Computed values

Calculations on the recoil ejection of O from the surface of initially bare TiN(100), then modified (N replaced by 2 O: 8.4 per nm²) (outward normal impulse on an outermost oxygen atom bound to the surface via 2 titanium neighbors, recoil energy 11.01 eV, one trajectory in a 0.71 nm² simulation cell at 0 K) with r2SCAN molecular dynamics yield a surface-normal KE of O (t = 4.76 fs) of 9.79 eV, a surface-normal KE of O (t = 10.06 fs) of 6.93 eV, a surface-normal KE of O (t = 15.39 fs) of 4.56 eV, a surface-normal KE of O (t = 23.5 fs) of 2.77 eV, a surface-normal KE of O (t = 33.53 fs) of 1.91 eV and a surface-normal KE of O (t = 43.43 fs) of 1.39 eV.